First-principles data

stannite SnZnAg2S4(001) surface, outermost layer half a layer of Ag, subsurface 2 S, from the bulk band edges by HSE06 => electron affinity (EA) 4.22 eV
TlCrO3 in Pnma, (010) surface, ending in TlO over O, from the bulk band edges by r2SCAN+U => electron affinity (EA) 4.48 eV
Ge2SeS(101) surface in P21/m, outermost layer Ge, subsurface Ge, from the bulk band edges by r2SCAN+rVV10 => electron affinity (EA) 3.84 eV
Sn3GeO8(011) surface in Immm, outermost layer 2 O, subsurface SnGe, from the bulk band edges by HSE06 => electron affinity (EA) 6.31 eV
Ni4Ti3Sb4(001) surface in I-42m, outermost layer TiSb2, subsurface 2 Ni, from the bulk band edges by HSE06 => electron affinity (EA) 4.21 eV
LaSiP3 in P21/c, (001) surface, ending in P over Si, from the bulk band edges by HSE06 => electron affinity (EA) 3.99 eV
LaAsS3(010) surface in Pna21, outermost layer S, subsurface 2 S, from the bulk band edges by r2SCAN => electron affinity (EA) 4.41 eV
Sr3BaO4(010) surface in Cmmm, outermost layer Sr2O2, subsurface BaSrO2, from the bulk band edges by r2SCAN => electron affinity (EA) 0.72 eV
MgGa2TeO6 in C2/c, (11-1) surface, ending in GaO over MgO, from the bulk band edges by r2SCAN => electron affinity (EA) 2.90 eV
MoNaSbO5(100) surface in P21/c, outermost layer O, subsurface Na, from the bulk band edges by r2SCAN => electron affinity (EA) 3.38 eV
C18H10N4O4Zn(01-1) surface in P-1, outermost layer half a layer of C, subsurface H, from the bulk band edges by HSE06 => electron affinity (EA) 3.06 eV
Cs2Ni(NO3)4 in P-1, (001) surface, ending in O over O and CsN, from the bulk band edges by HSE06 => electron affinity (EA) 2.38 eV
Al2MgBa2As4(100) surface in C2/m, outermost layer As, subsurface Al, from the bulk band edges by HSE06 => electron affinity (EA) 3.55 eV
RuGaCa2O6(10-1) surface in P21/c, outermost layer 2 O, subsurface O, from the bulk band edges by HSE06 => electron affinity (EA) 4.40 eV
NiAg2Ba2O2Se2(105) surface in I4/mmm, outermost layer half a layer of O, subsurface Ag, from the bulk band edges by r2SCAN => electron affinity (EA) 3.55 eV
LiIO4(10-1) surface in P21/c, outermost layer half a layer of O, subsurface half a layer of O, O, O, I, 2 Li, I, O, O, 2 O, 2 O and O, from the bulk band edges by r2SCAN => electron affinity (EA) 6.45 eV